## α-cristobalite SiO$_2$ (101) with silanol number α$_{OH}$ = 4.9 nm⁻² (single silanols), N atom (in C8H19HfN2O2; bonded to 2 C and Hf; one of 2 alike) of the adsorbed product of the step O-Hf(NEtMe)3* + AcOH → O-Hf(NEtMe)2(OAc)* + HNEtMe (earlier: Hf(NEtMe)4 binds at O-H and loses NEtMe as HNEtMe), areal coverage of 0.61 per square nanometer
r2SCAN ΔSCF on r2SCAN+rVV10 geometries results
remark: not checked against measurements; the product may have lower forms
ΔBE(N 1s) relative to N bonded to 2 C and 1 Hf in Hf(NEtMe)4(g): -0.06 eV
N 1s core-level shift in the initial-state approximation, referenced to N bonded to 2 C and one Hf in the free Hf(NEtMe)4 molecule: 0.40 eV
final-state contribution to the N 1s core-level shift relative to N bonded to 2 C and Hf in gas-phase Hf(NEtMe)4: -0.46 eV

## reaction Si$_3$H$_8$* → SiH$_3$SiHSiH$_3$* + H* on Si-terminated MnP-type RhSi(011) (axes b < a < c) precovered with 12.6 Si per nm², 1.58 nm² surface supercell
RPBE//rev-vdW-DF2 results
remark: the search may have missed a lower arrangement of the layer; the clean surface was searched harder than the layer; it binds differently on the clean surface
transition-state destabilization relative to the clean surface, both energies referenced to the gas (positive = less stable): -0.05 eV

## α-Al2O3 in R-3c, N on O's site, net spin 1 μB at charge +4 and 0 μB at charge +3
r²SCAN results
remark: it has rearranged away from the named sites; the same atoms are lower as another defect; an unsure charge correction; one charge would lose its carrier to a band; from an extrapolated curve; such values missed their lab check
ΔE$_{rel}$ at q = +4, initial geometry q = +3: 1.34 eV
S (q = +4, from the q = +3 geometry): 21

## near-interface V_O–N complex for a-Al$_2$O$_3$ on SnO(001), at a depth of 1.1 Å in amorphous Al$_2$O$_3$ from interface 1
HSE06+D3(BJ) results
remark: one site in one model
total spin moment in charge state -1: 0.00 μB
distance from the N atom to its nearest bonded neighbor, Al, in the -1 charge state: 1.791 Å
intrinsic atomic orbital charge, N atom, q = -1: -1.13 e

## hydroxyl-terminated monoclinic HfO$_2$ ($\bar{1}$11) (terminal OH: 2.3 nm⁻², bridging OH: 2.3 nm⁻², H$_2$O: 2.3 nm⁻²), N atom (in C12H33HfN4; bonded to 2 C and Hf, and to Hf of the surface) of reacted Hf(NEtMe)4 (turned into C12H33HfN4 (with H from the slab, on Hf and O)), areal coverage of 0.76 per square nanometer
r2SCAN ΔSCF on r2SCAN+rVV10 geometries results
remark: not checked against measurements; other products may be lower
ΔBE(N 1s) relative to N bonded to 2 C and 1 Hf in Hf(NEtMe)4(g): -0.15 eV
N 1s core-level shift in the initial-state approximation, referenced to N bonded to 2 C and one Hf in the free Hf(NEtMe)4 molecule: 0.95 eV
final-state contribution to the N 1s core-level shift relative to N bonded to 2 C and Hf in gas-phase Hf(NEtMe)4: -1.10 eV

## elemental ruthenium in P6$_3$/mmc, #194, substitutional Ti-S pair (both on Ru sites), 96-site cell, d$_{pair}$ = 3.75 Å, site-to-site distance 4.27 Å, 3 host neighbors in common
r²SCAN results
change in total relaxation volume on association of the two defects: 0.7 Å³
greatest distance moved by a host atom: 0.07 Å
Bader charge on Ti: 1.43 e
nearest Ti–Ru separation: 2.66 Å
Ti off-site displacement: 0.00 Å
Bader charge on S: -0.51 e

## CH3CHI adsorbed on Rh(111) precovered with 1.9 acac per nm², 1.57 nm² cell, acac: acetylacetonate
optB88-vdW//rev-vdW-DF2 results
remark: the same calculation in rev-vdW-DF2 missed its lab check on clean surfaces
formation energy (gas-phase references: CH$_4$, HI, H$_2$): 0.46 eV

## Si–Si scission by aqueous N(CH$_3$)$_4$⁺/OH⁻ in SiF$_3$-SiH$_3$ (Si cluster model), extra explicit H2O: 3, etchant: 1 mol/L, preassociated, mechanism: associative, path: alternative to lowest found
ωB97M-V/C-PCM//B3LYP-D4 results
remark: this method missed its lab check; rough, as a constrained structure stands in for a saddle
ΔG‡(25 °C, largest rise from reactants or any earlier minimum): 76.7 kJ mol⁻¹

## V_Ga near the SiO$_2$/GaN interface on the polar faces of GaN, 0.6 Å into the GaN from interface 1 (Ga-face (0001) GaN against SiO$_2$), site bonded to 3 N + 1 O
r²SCAN results
remark: one site in one model; a nearby site is lower; a lower state of another sort isn't counted; includes a wider rearrangement of the stack; the carrier is trapped on other atoms nearby; the same calculation in HSE06 missed its lab check
disproportionation energy U_eff for 2 D^q → D^(q+1) + D^(q−1), q = 0: -2.36 eV
disproportionation energy U_eff for 2 D^q → D^(q+1) + D^(q−1), q = -1: 0.51 eV

## gas-phase dissociation LaEt2(NH2) → LaEt(NH2) + C2H5
PBE0-D3(BJ)//ωB97X-D3(BJ) results
remark: not checked against measurements
BDE at 0 K: 2.47 eV

## As dangling-bond defect (two Ga back bonds) in the near-interface region of the Al$_2$O$_3$/GaAs(001) stack with As-terminated GaAs, 0.7 Å into the GaAs from interface 1, the upper As-terminated (001) face of GaAs against Al2O3, total charge 0, reaction: As-H + H′2 → As-H′ + HH′
HSE results
remark: one path at one site in one model; an end point may not be fully relaxed; not checked against measurements
energy of the final state with respect to the neutral passivated site alone and a free H$_2$ molecule: 0.38 eV

## gallium monoarsenide, $\mathrm{B_{Ga}}$–$\mathrm{v_{Ga}}$, charge 0, spin 3/2, about Cs symmetry, nucleus: As with 3 Ga at 2.46 Å, 3.89 Å from the atom with the most spin, mean of 2 alike
HSE results
remark: the ground state is unsure
⁷⁵As NQCC: 53.3 MHz
quadrupolar asymmetry parameter η$_Q$: 0.18
Voronoi spin population of the atom: 0.359 electrons
atomic s spin population ρ$_s$ (PAW sphere): 0.023 electrons
integrated p spin density inside the atomic PAW sphere: 0.179 electrons
integrated d spin density inside the atomic PAW sphere: 0.001 electrons

## solid Co(C13H19N2)2 (C13H19N2 has SMILES CC(C)N=c1cccccc1[N-]C(C)C), P$\bar{1}$ molecular crystal with 2 formula units in the primitive unit cell
r2SCAN-D4//rev-vdW-DF2 results
remark: the same calculation in rev-vdW-DF2 missed its lab check on differences between like compounds
E$_{sub}$ (no ZPE or thermal corrections): 147.4 kJ mol⁻¹
heat of sublimation at 298 K (approximated as static energy − 2RT): 142.5 kJ mol⁻¹
D4 vdW part of the vibrationless sublimation energy: 103.7 kJ mol⁻¹

## amorphous gallium-zinc oxide (2:1 Ga:Zn), O atom (bonded to 3 Ga; 1.64 Å from the defect) at interstitial H (charge -1; as a hydroxyl; nearest metals Zn at 2.3 Å, Ga at 2.4 Å, Ga at 2.5 Å, Ga at 2.7 Å and Ga at 2.8 Å)
r²SCAN results
remark: not checked against measurements; a learned potential made the glass; metals trap two of the electrons; includes a lasting rearrangement of the glass; without the cell's charged background, about 0.2 eV higher per unit of positive charge; with the core hole its sign may differ
initial-state contribution to the O 1s binding energy shift from the average over O atoms in the defect-free film: 0.67 eV
initial-state O 1s core-level binding energy shift relative to the same atom in the defect-free structure: 0.52 eV

## gallium mononitride, $\mathrm{Ge_{Ga}}$–$\mathrm{Mn_{Ga}}$, net charge +1, spin quantum number 2, approx. C1 local symmetry
r2SCAN on HSE06 geometries results
total gallium spin population: 0.11 electrons
total germanium spin population: 0.01 electrons
total manganese spin population: 3.73 electrons
total nitrogen spin population: 0.15 electrons

## reaction 3 Al(CH3CH(CH2)CH3)3(g) + Ni(CH2CHCH2)2(g) → NiAl(s) + 2 Al(CH3CH(CH2)CH3)2(CH2CHCH2)(g) + 5 CH3C(CH2)CH3(g) + 5/2 H2(g)
RPBE//rev-vdW-DF2 results
remark: this method missed its lab check, putting depositions too far uphill
reaction energy from total electronic energies: 0.66 eV
ΔG at 200 °C with each gas at 1 bar: -3.91 eV
ΔG at 300 °C with each gas at 1 bar: -4.72 eV
ΔG at 400 °C with each gas at 1 bar: -5.54 eV

## CH$_2$C(CH$_2$)NCHCH* dissociation to CH$_2$C(CH$_2$)N* and C$_2$H$_2$* on the mixed Ni/Si termination of NiSi(010) (b < a < c setting)
rev-vdW-DF2 results
breaking C-N bond distance at the TS: 2.08 Å
abs(ν$_{imag}$) at the TS, rigid slab: 247 1/cm
transition-state net Bader charge of the adsorbate: -2.81 e
ZPE correction to E$_a$,fwd: -0.07 eV

## hydrolytic Si–O bond scission by water alone in aqueous Si(OH)$_3$-OSn(OH)$_3$ (a molecular model of tin silicate), in neat water with 3 additional explicit waters, associative route
PBE0-D3(BJ)/SMD//B3LYP-D4 results
remark: this method missed its lab check; the change with temperature is unreliable; the metal has fewer neighbors than in many solids, so may react far more easily than its film; the metal may hold too few waters; forms with a further bridge, which can be much lower, were left out
log10 k (Eyring, per bond, k in s⁻¹, 80 °C, pure water): 3.3
log10 k (Eyring, per bond, k in s⁻¹, 160 °C, pure water): 5.1

## the second intermediate in the aqueous cleavage of the Ge-Ge bond of Ge(GeH3)(OH)2-GeH3 (a cluster model of germanium) by HF2⁻, 6 further explicit waters, etchant at 1 mol/L, associative path; at this point: with the bond broken and a new group on the center
B3LYP-D4/C-PCM results
Ge–Ge distance to the leaving group: 4.057 Å
germanium–fluorine distance in the new bond: 1.788 Å
bond angle between the newly attached and departing groups: 152 deg

## aqueous-phase attack of the H$_2$F$_3$⁻ ion that cleaves the Si–N bond of Si(NH$_2$)(OH)$_2$-NH$_2$ (a cluster representing silicon nitride), 3 extra explicit H2O, [etchant] = 1 M, associative alternative to the lowest pathway found
LC-ωPBE-D3(BJ)/SMD//B3LYP-D4 results
remark: this method missed its lab check; ωB97M-V's Si-N barriers are far below those from measured etch rates
ΔG‡(25 °C, largest rise from reactants or any earlier minimum): 37.1 kJ mol⁻¹

## hydroxylated (110) face of rutile SnO$_2$ with 4.7 terminal OH and 4.7 bridging OH per nm², reaction O-SnCl3* + H2O → O-SnCl2(OH)* + HCl (co-reactant's ligand exchange; following O-H* + SnCl4 → O-SnCl3* + HCl; the grafted Sn is bonded to one O and one OH of the surface), surface cell area 1.29 nm²
transition-state theory on r2SCAN+rVV10 results
remark: this method missed its lab check on barriers; sensitive to the slab's thickness; the products lie above the transition state
common logarithm of the rate constant in s⁻¹ for the adsorbed reactant to cross the barrier at 300 °C: 4.7
common logarithm of the rate constant in s⁻¹ for the adsorbed reactant to cross the barrier at 400 °C: 6.0

## reaction of TaH$_3$I$_2$ with H$_2$ to form TaH$_4$I and HI in the gas phase
ωB97X-D3(BJ) results
Ta–I interatomic distance for the bond that reacts in the first reactant: 2.59 Å
MBO(Ta–I) for the reacting bond in the first reactant: 1.25
Hirshfeld atomic charge on tantalum in reactant 1: 0.38 e
hydrogen-hydrogen internuclear separation in the reacting bond of the second reactant: 0.76 Å
H–H Mayer BO (reacting bond of reactant 2): 1.00

## α-AlF$_3$(01$\bar{1}$2) with one extra AlF$_3$ formula unit, reaction Al* + N2H4(g) → Al(N2H4)* at the added Al atom (originally bonded to 5 F), surface unit cell of 1.92 nm²
r2SCAN+rVV10 results
remark: not checked against measurements; a state may be metastable
ligand uptake energy (negative = exothermic): -2.26 eV

## gas-phase protolysis Cu(acac)2 + HN(CH3)2 → Cu(N(CH3)2)(acac) + Hacac, Hacac: acetylacetone (enol), acac: acetylacetonate
ωB97M-V//ωB97X-D3(BJ) results
remark: this method missed its lab check on transition metals' reaction enthalpies
H(products) − H(reactants) at 298 K: 90.6 kJ mol⁻¹
ΔG of reaction at 100 °C and 1 bar: 79.5 kJ mol⁻¹
ΔG of reaction at 200 °C and 1 bar: 76.5 kJ mol⁻¹
ΔG of reaction at 300 °C and 1 bar: 73.6 kJ mol⁻¹
ΔG of reaction at 400 °C and 1 bar: 70.6 kJ mol⁻¹